Simulation summary

Q: What does r²SCAN give for La5Ru3Ga2 [No. 199] (remark: metallic, and in good metals electrons carry most of the heat)?
A: The electronic contribution to the thermal conductivity at 300 K (Wiedemann–Franz law) is 3.1 W/(m·K), the bulk-to-shear modulus ratio is 3.24, the speed of longitudinal sound waves is 3.69 km s⁻¹, the transverse elastic wave velocity vt is 1.73 km s⁻¹, the mean acoustic wave velocity is 1.95 km s⁻¹, the Debye characteristic temperature is 200 K and the κ_min is 0.47 W/(m·K).

Q: What does r²SCAN+rVV10 give for HgCd2Te3 [No. 9]?
A: The C44 is 11.7 GPa, the C55 is 11.7 GPa, the C66 is 15.6 GPa, the C15 is 5.5 GPa, the C25 is -5.6 GPa and the C35 is -0.1 GPa.

Q: What does r²SCAN+rVV10 give for C18H12MnNO7 [P-1]?
A: The occupation n_2p per N atom is 3.6, the occupied N 2p band center relative to the valence band maximum is -5.23 eV, the occupation n_1s per H atom is 0.7, the occupied H 1s band center relative to the valence band maximum is -5.98 eV, the occupation n_3d per Mn atom is 5.9 and the occupied Mn 3d band center relative to the valence band maximum is -1.85 eV.

Task: estimate the r²SCAN result for Zr2CoPdZn [No. 11].
Answer: E_form -0.42 eV atom⁻¹

Q: What does r²SCAN+rVV10 give for BaCaRh2Ge2 [P4mm]?
A: The Vzz at the Ba nucleus is -11.1 ×10²¹ V/m², the η of the EFG at Ba is 0.00, the magnitude of e²qQ/h at the Ba site is 63.5 MHz, the position of the highest-frequency peak in the barium NQR spectrum is 31.7 MHz, the Vzz at the Ca nucleus is -0.72 ×10²¹ V/m² and the η of the EFG at Ca is 0.00.

Task: estimate the r²SCAN+U result for K3Ba2NpO6 [No. 12].
Answer: magnetic moment 0.17 μB/atom

Task: estimate the r²SCAN+rVV10 result for C14H20Cl2N2Na2O7S2 [No. 5].
Answer: occupation n_2p per C atom 2.9, occupied C 2p band center relative to the valence band maximum -4.45 eV, occupation n_2p per O atom 4.9, occupied O 2p band center relative to the valence band maximum -3.67 eV, occupation n_2p per N atom 3.7 and occupied N 2p band center relative to the valence band maximum -2.79 eV

Task: estimate the r²SCAN result for SrCu2Sb2 [No. 129].
Answer: ρλ product along the least favorable axis 54.3 ×10⁻¹⁶ Ω m²

Task: estimate the r²SCAN+rVV10 result for Zn2(O2)F4 [C2/m].
Answer: magnitude of e²qQ/h at the O site 8.83 MHz and position of the highest-frequency peak in the oxygen NQR spectrum 2.65 MHz

Q: What does r²SCAN give for BaSr3Al8 [No. 156]?
A: The plasma frequency ωp is 4.05 eV, the rms band velocity at the Fermi level is 5.80 ×10⁵ m/s, the product of resistivity and mean free path is 18.6 ×10⁻¹⁶ Ω m², the ħω_p,min is 3.53 eV, the ħω_p (max) is 4.28 eV and the resistivity–mean free path product along the best axis is 16.7 ×10⁻¹⁶ Ω m².

Q: What does r²SCAN give for La5N4F [No. 71]?
A: The ⟨q_Bader⟩(La) is 1.65 e, the ⟨q_Bader⟩(N) is -1.84 e and the ⟨q_Bader⟩(F) is -0.89 e.

Q: What does r²SCAN+rVV10 give for LuHCl2 [No. 194]?
A: The volume is 18.3 Å^3/atom.

Task: estimate the r²SCAN result for Ir2PdAl3 [No. 123].
Answer: ⟨V_Bader⟩(Ir) 23.5 Å³, ⟨V_Bader⟩(Pd) 20.8 Å³ and ⟨V_Bader⟩(Al) 4.9 Å³

Task: estimate the r²SCAN result for La2Mo2O9 [P1].
Answer: electron DOS effective mass 6.9 m_0, Nc at 300 K 4.6e+20 per cm³, E_CB2 − E_CB1 0.11 eV, mh* 3.4 m_0, density of states effective mass of holes 4.8 m_0 and valence-band effective DOS at 300 K 2.6e+20 per cm³

Task: estimate the r²SCAN result for Rh5IrGa6 [Immm].
Answer: wavelength of the reflectance dip 650 nm and reflectance at the dip 43 %

Q: What does r²SCAN+U give for chromium orthovanadate [No. 4]?
A: The ⟨μ_spin(Cr)⟩ including induced moments is 3 μ_B.